Compound & Symmetry & System & Theory & Remark & Result \\
\hline
LaCo2SiP & I4mm & (100) surface, 7.9 Å film & PBEsol & - & mean distance to the nearest neighbour 2.321 Å; distance between the film's outermost nuclei 6.131 Å; shortest distance between two atoms 2.121 Å \\
Sc5Al3N8 & P4mm & neutral Sc vacancy (site 3 of 4), pure-element reservoirs, 32-atom supercell & r²SCAN & - & defect formation energy 9.80 eV \\
WPt8 & I4/mmm & - & optPBE-vdW & - & density of states within about 0.2 eV of the Fermi level 0.915 states/eV per atom \\
LaAgOSe & P4/nmm & Ca substituting for Ag, 1 in 8 & PET-OMAD-S (machine-learned potential) & doubtful: it relaxed to a cell whose proportions differ from the given one's by over 8% & substitution energy -2.01 eV \\
Au2Sn (101) & I4/mmm & 6.8 Å thick film & PBEsol & doubtful & work function 4.44 eV \\
Ni7PtAl4 & Pm & - & r²SCAN & - & mean distance from Pt to its 13 nearest neighbours 2.634 Å; mean distance from Ni to its 13 nearest neighbours 2.597 Å \\
BaPbTi2O6 & Pmm2 & - & HISS & - & calculated band gap 3.73 eV \\
Zr2In3 & P4/m & - & r²SCAN & - & energy of formation -0.42 eV per atom \\
rock-salt gallium(II) telluride & Fm-3m & substitutional Si on the Ga site, site fraction 1/27 & vdW-DF3-opt2 & doubtful & density of states within about 0.4 eV of the Fermi level 0.481 states/eV per atom \\
Ba3IrO6 & C2/m & (010) surface, 9.0 Å film & PBEsol & not the ground state; doubtful: the cell isn't fully relaxed & net moment 0.10 μB per atom \\
CdZn2Se2Te & P3m1 & - & HSE06 & - & volume 27.0 Å³ per atom \\
NbRhPtZn & I-4m2 & neutral H interstitial, 32-site supercell & MS1 & - & density of states within about 0.4 eV of the Fermi level 0.463 states/eV per atom \\
CaFeCoC2 & I-4m2 & substitutional B on the C site, 25% B doping & r²SCAN & - & lattice constant a 3.457 Å; lattice constant c 9.846 Å; mean distance from the doped site to its 4 nearest neighbours 1.956 Å; change in volume per atom 2.356 % \\
ErPb15S16 & Im-3m & - & r²SCAN & - & calculated widest gap near the Fermi level 0.747 eV; calculated gap between filled and empty levels 0.000 eV \\
Ta3Mo & I4/mmm & (100) surface, 11.5 Å film & PBEsol & - & density of states within about 0.2 eV of the Fermi level 1.085 states/eV per atom \\
Nb3Ru4Ga & R-3m & Pd substituting for Ru (next to 3 Ga, 5 Nb and 6 Ru), 25% Pd & BLYP & - & density of states within about 0.4 eV of the Fermi level 0.886 states/eV per atom \\